Calculated properties

With transition-state theory on r2SCAN+rVV10, we obtain for MoOF4 adsorbed on a full inhibitor layer of butanethiol (bound by BuSH → C4H9* + S* + ½ H2; 2.7 per nm²) on clean W(110) (1.48 nm² slab cell, gas phase at 10 Pa) (remark: not checked against measurements; the inhibitors move aside, over an unknown barrier; with estimated vibrations) a log10 of the equilibrium fractional coverage by the intact molecule at 400 °C, ignoring reactions of 0.0.
With transition-state theory on r2SCAN+rVV10, we obtain for (cyclopentadienyl)trimethoxohafnium adsorbed on amorphous TiO2 with 4.1 OH per nm² (1.46 nm² cell, gas at 10 Pa) (remark: not checked against measurements; one patch of a glass that a learned potential made) a log10 of the equilibrium fractional coverage by the intact molecule at 250 °C, ignoring reactions of 0.0.
Calculations on RuO4 adsorbed on a full inhibitor layer of 2,2,6,6-tetramethyl-3,5-heptanedione (enol) (bound by Hthd → C11H19O2* + ½ H2; 1.3 per nm²) on clean Cu(111) (1.48 nm² slab cell, gas phase at 10 Pa) with transition-state theory on r2SCAN+rVV10 (remark: not checked against measurements; the inhibitors move aside, over an unknown barrier; with estimated vibrations) yield a log10 of the equilibrium fractional coverage by the intact molecule at 250 °C, ignoring reactions of 0.0.
With transition-state theory on r2SCAN+rVV10, we obtain for MoO2Cl2 adsorbed on a full inhibitor layer of hexafluoroacetylacetone (enol) (bound by Hhfac + NH2* → C5HO2F6* + NH3; 1.7 per nm²), less one molecule per cell, on amorphous Si3N4 with 4.3 NH2 and 4.3 NH per nm² (1.16 nm² cell, gas at 10 Pa) (remark: not checked against measurements; one patch of a glass that a learned potential made; the slab has a lower form; with estimated vibrations) a log10 of the equilibrium fractional coverage by the intact molecule at 400 °C, ignoring reactions of -5.2.
With transition-state theory on r2SCAN+rVV10, we obtain for bis(cyclopentadienyl)ruthenium adsorbed on Cu2O(100) with 5.6 bridging OH per nm² (a model of copper's native oxide) (1.43 nm² cell, gas at 10 Pa) (remark: not checked against measurements) a log10 of the equilibrium fractional coverage by the intact molecule at 250 °C, ignoring reactions of -4.5.
Calculations on methoxo(methyl)bis(methylcyclopentadienyl)hafnium adsorbed on a full inhibitor layer of trimethoxy(propyl)silane (bound by Si(nPr)(OMe)3 → SiC6H15O3* + ½ H2; 1.9 per nm²) on clean Ru(0001) (1.57 nm² slab cell, gas phase at 10 Pa) with transition-state theory on rev-vdW-DF2//r2SCAN+rVV10 (remark: not checked against measurements; with estimated vibrations) yield a log10 of the equilibrium fractional coverage by the intact molecule at 250 °C, ignoring reactions of -9.3.
Calculations on trichloro(propyl)silane adsorbed on clean Mo(110) (1.12 nm² slab cell, gas phase at 10 Pa) with transition-state theory on r2SCAN+rVV10 yield a log10 of the equilibrium fractional coverage by the intact molecule at 250 °C, ignoring reactions of -4.2.
Calculations on MoCl5 adsorbed on a full inhibitor layer of butyltrihydroxysilane (bound by Si(nBu)(OH)3 + H* → SiC4H11O2* + H2O; 2.8 per nm²), less one molecule per cell, on amorphous SiO2 with 4.1 OH per nm² (1.45 nm² cell, gas at 10 Pa) with transition-state theory on r2SCAN+rVV10 (remark: not checked against measurements; one patch of a glass that a learned potential made; the slab has a lower form; with estimated vibrations) yield a log10 of the equilibrium fractional coverage by the intact molecule at 400 °C, ignoring reactions of -4.3.
Calculations on aniline adsorbed on a-Al₂O₃ with an OH site density of 7.2 sites/nm² (1.11 nm² slab cell, gas phase at 10 Pa) with transition-state theory on optB88-vdW//r2SCAN+rVV10 (remark: not checked against measurements; one patch of a glass that a learned potential made; the slab has a lower form) yield a log10 of the equilibrium fractional coverage by the intact molecule at 250 °C, ignoring reactions of -0.5.
With transition-state theory on ωB97M-V//r2SCAN+rVV10, we obtain for tricarbonyl(cycloheptatriene)molybdenum adsorbed on AlN(0001) fully covered by NH₂ and NH₃ in a 3:1 ratio, one per top Al site (1.00 nm² slab cell, gas phase at 10 Pa) (remark: not checked against measurements; the polar slab has an unscreened field) a log10 of the equilibrium fractional coverage by the intact molecule at 250 °C, ignoring reactions of -7.3.
Calculations on tetrakis(dimethylamido)hafnium adsorbed on a full inhibitor layer of ethanethiol (bound by EtSH + OH* → C2H5S* + H2O; 3.3 per nm²), less one molecule per cell, on amorphous HfO2 with 6.7 OH per nm² (1.19 nm² cell, gas at 10 Pa) with transition-state theory on HSE06-D3(BJ)//r2SCAN+rVV10 (remark: not checked against measurements; one patch of a glass that a learned potential made; with estimated vibrations) yield a log10 of the equilibrium fractional coverage by the intact molecule at 250 °C, ignoring reactions of -2.0.
Calculations on bis(ethylbenzene)molybdenum adsorbed on a full inhibitor layer of butanethiol (bound by BuSH → C4H9S* + ½ H2; 5.6 per nm²) on bare (100) face of TiN (1.78 nm² slab cell, gas phase at 10 Pa) with transition-state theory on r2SCAN+rVV10 (remark: not checked against measurements; a structure isn't fully relaxed; its electronic state is in doubt; the reference layer relaxed to a lower form; with estimated vibrations) yield a log10 of the equilibrium fractional coverage by the intact molecule at 250 °C, ignoring reactions of -9.7.